Calculated properties

When ZrO2 in the polar orthorhombic Pca2_1 structure with Y replacing 6.25% and Sc replacing 6.25% of the cations, charge-balanced by vacancies on 3.12% of the O sites (unstressed, disorder represented by a single Zr28Y2Sc2O62 quasirandom cell) is calculated with LDA (remark: not checked against measurements; a more distorted form of the stress-free polar phase is lower), the Hill bulk modulus is 217 GPa and the Hill shear modulus is 87 GPa.

We ran optB88-vdW//rev-vdW-DF2 on Al(C2H5)(CH3O) adsorbed on Al-terminated Al3Ta(110) (remark: the same calculation in rev-vdW-DF2 missed its lab check) and found that its formation energy (against Al(s), CH4(g), H2O(g) and H2(g)) is 0.05 eV.

We ran transition-state theory on r2SCAN+rVV10 on the reaction N-H* + Hf(NMe2)4 → N-Hf(NMe2)3* + HNMe2 (first ligand exchange) on TiN(111), with a full layer of NH in the places of the next N (0.93 nm² surface cell) (remark: this method missed its lab check on barriers; crowded by its periodic images) and found that its log10 of the rate constant of crossing the barrier in s⁻¹ (from the adsorbed state, 100 °C) is 5.0, its log10 of the rate constant of crossing the barrier in s⁻¹ (from the adsorbed state, 200 °C) is 6.7, its log10 of the rate constant of crossing the barrier in s⁻¹ (from the adsorbed state, 300 °C) is 7.7 and its log10 of the rate constant of crossing the barrier in s⁻¹ (from the adsorbed state, 400 °C) is 8.5.

When a Cl atom (bonded to Zr; Cl-Zr 2.34 Å; one of 2 alike) of intact adsorbed ZrCl4 on amorphous SiO2 with 4.1 Si-CH3 groups/nm² (surface concentration Γ = 0.69 nm⁻²) is calculated with PBEsol ΔSCF on r2SCAN+rVV10 geometries (remark: its lab check passed, but had no case like this; one small patch, and a learned potential made the glass; at best metastable, as a reacted form is lower), the core-level Cl 2p3/2 binding energy (from the vacuum level of the adsorbate-free surface, calibrated to one measured line) is 203.66 eV.

We ran r2SCAN-D4/SMD//B3LYP-D4 on the breaking of the germanium-germanium bond in GeF3-GeH3 (a molecular model of germanium) by liquid water (3 further explicit waters, in pure water, a second alternative to the lowest path found, associative path) (remark: this method missed its lab check; rough, as a constrained structure stands in for a saddle; ωB97M-V's barriers for Ge and SiGe are far above those from measured etch rates) and found that its Gibbs energy barrier at 25 °C (largest rise from the reactants or any minimum reached first) is 168.2 kJ/mol.

We ran RPBE on rescaled rev-vdW-DF2 geometries on inward transport of atomic fluorine at the Mo3Si (110) facet terminated by silicon (F areal density 1.5 nm⁻², from the energetically preferred site in the top 2.15 Å to that 2.15–4.3 Å below the surface) (remark: not checked against measurements) and found that its overall barrier (without zero-point energy) is 0.54 eV.

We ran HSE06-D3(BJ)//r2SCAN+rVV10 on the reaction Hf(NEtMe)4 → Hf(NEtMe)3* + NEtMe* (Hf(NEtMe)4 = tetrakis(ethylmethylamido)hafnium) on amorphous Ta2O5 surface bearing 4.7 OH groups per nm² (1.27 nm² supercell) (remark: not checked against measurements; one patch of a glass that a learned potential made; other bonds change too; the slab has a lower form) and found that its reaction energy (from the separated reactants to the adsorbed products, with the surface annealed) is -1.95 eV.

We ran r2SCAN with HSE06 band edges on a W atom occupying a Zr lattice site (W_Zr) in orthorhombic ZrO2 (zirconium dioxide) [Pca2_1] (remark: a further charge may be stable) and found that its highest stable charge is 2 e.

When H interstitial near the amorphous SiO2/amorphous InGaZnO4 interface (1.9 Å inside a-InGaZnO4 from interface 2, coordinated by 1 O (q = +1) or 1 Zn (q = -1), EF = EV of a-InGaZnO4, H2 molecule reference) is calculated with HSE06 (remark: one site in one model; the H stays a proton, with its electrons on the stack's own atoms; not checked against measurements), the formation energy (charge 0) is 1.02 eV.

We ran r2SCAN-D4/SMD//B3LYP-D4 on aqueous-phase Si–N bond scission by HF + H3O⁺ in the SiCN model cluster Si(CH3)(NH2)2-NHSiH3 (extra explicit H2O: 3, etchant: 1 mol/L, preassociated, mechanism: associative) (remark: this method missed its lab check; the change with temperature is unreliable; probably overstates the barrier, as another protonated group would leave first; another path, with a much lower barrier, may be taken instead; ωB97M-V's Si-N barriers are far below those from measured etch rates) and found that its log10 of the Eyring rate per bond in s⁻¹ (80 °C, 1 mol/L of preassociated etchant) is 6.6.

When Ga-substituted 3C-SiC (F-43m) at a doping level of 1.8×10²¹ atoms/cm³ (3.7% of C lattice positions) (periodic neutral impurities, r2SCAN lattice of the undoped host, spin-orbit coupling neglected) is calculated with LAK on r2SCAN geometries (remark: not checked against measurements), the band velocity relative to the undoped band's (corrected for the array's band folding, valence band, at the level that one hole per dopant would reach) is 0.78, the spectral weight kept by the unfolded band (valence band, at the level that one hole per dopant would reach) is 67 %, the share of the band on Ga (valence band, at the level that one hole per dopant would reach) is 2.1 % and the share of the band on the replaced atom before doping (valence band, at the level that one hole per dopant would reach) is 2.7 %.

We ran r2SCAN on H at the coincidence interface of Ir(111) with TiN(001) (most stable site, one solute atom per 1.02 nm², matched at 16:11 surface cells, rotated by 4.3°, TiN strained by 3.6% and 0.3%) (remark: an idealized interface, with no sites tried inside the TiN) and found that its shortest H-Ir distance from the solute is 1.79 Å, its shortest H-N distance from the solute is 1.97 Å, its Bader charge of the H solute is -0.10 e and its Voronoi volume of the H solute is 8.7 Å³.